Calculated properties

Calculations on tantalum tungsten nitride (Ta2W3N5) [P-6m2, hexagonal] with rSCAN yield a near-Fermi-level density of states (DOS, window half-width ≈ 0.2 eV) of 0.338 states/eV per atom. With PBEsol, we obtain for Al2Ru [Fm-3m] a near-Fermi-level density of states (DOS, window half-width ≈ 0.2 eV) of 0.417 states/eV per atom, an average Fermi velocity of 7.586 10⁵ m/s, a G_H of 43.16 GPa, a polycrystalline Young's modulus (Hill) of 117.0 GPa, a C11 of 193.6 GPa and a C12 of 105.8 GPa. With rSCAN, we obtain for Zr4WC5 [R-3m] (+2.4% uniaxial strain along [0001]) a near-Fermi-level density of states (DOS, window half-width ≈ 0.2 eV) of 0.197 states/eV per atom. Calculations on Co2Ni2GeSi3 [Pm] (-3% biaxial strain in the (100) plane) with PBEsol yield a near-Fermi-level density of states (DOS, window half-width ≈ 0.2 eV) of 0.358 states/eV per atom, an elastic strain energy of 17.87 meV/atom and an average in-plane normal stress (+ tensile, − compressive) of -7.852 GPa. With PBE, we obtain for hafnium tantalum niobium nitride (HfTaNb2N4) [P2/m, monoclinic] (2.5 GPa) a near-Fermi-level density of states (DOS, window half-width ≈ 0.2 eV) of 0.401 states/eV per atom. With optB86b-vdW, we obtain for vanadium iron cobalt germanide (VFeCoGe) [F-43m, cubic] a near-Fermi-level density of states (DOS, window half-width ≈ 0.2 eV) of 0.521 states/eV per atom, an average Fermi velocity of 1.848 10⁵ m/s, a spin polarisation near the Fermi level of 83.58 % and a max. atomic spin moment m_s of 1.040 Bohr magnetons. With r2SCAN, we obtain for rhombohedral antimony ((0001) in-plane biaxial strain of +1%) (remark: doubtful) a near-Fermi-level density of states (DOS, window half-width ≈ 0.2 eV) of 0.049 states/eV per atom. Calculations on fcc gold with LDA yield a near-Fermi-level density of states (DOS, window half-width ≈ 0.2 eV) of 0.280 states/eV per atom, an average Fermi velocity of 13.45 10⁵ m/s, a G_H of 24.97 GPa, a polycrystalline Young's modulus (Hill) of 71.85 GPa, a C11 of 212.9 GPa and a C12 of 185.6 GPa. When it is measured, the shear modulus is 27 GPa (polycrystal, pure, annealed), the Young's modulus is 78 GPa (isotropic), the C11 is 186 GPa (fcc, single crystal, 298 K) and the C12 is 163.1 GPa (fcc, 300 K). With WC, we obtain for MnFe3Pt4 intermetallic [I4/mmm, tetragonal] (remark: not the ground state) a near-Fermi-level density of states (DOS, window half-width ≈ 0.2 eV) of 0.901 states/eV per atom, a spin polarisation near the Fermi level of -42.90 % and a max. atomic spin moment m_s of 3.587 Bohr magnetons. Calculations on Li2Ag intermetallic [P6/mmm, hexagonal] (in the Li2Pd lattice) with WC yield a near-Fermi-level density of states (DOS, window half-width ≈ 0.2 eV) of 0.330 states/eV per atom and an average Fermi velocity of 7.570 10⁵ m/s. With PBEsol, we obtain for Pb2SbVO6 [Amm2, orthorhombic] (uniaxial strain ∥ [010]: +2%) a near-Fermi-level density of states (DOS, window half-width ≈ 0.2 eV) of 0.342 states/eV per atom, a spin polarisation near the Fermi level of 85.13 %, a max. atomic spin moment m_s of 1.328 Bohr magnetons, an elastic strain energy of 2.773 meV/atom and a uniaxial normal stress (compression negative) of 3.505 GPa. With AM05, we obtain for TiTaRu2 intermetallic [P4/mmm, tetragonal] a near-Fermi-level density of states (DOS, window half-width ≈ 0.2 eV) of 0.769 states/eV per atom and an average Fermi velocity of 3.486 10⁵ m/s.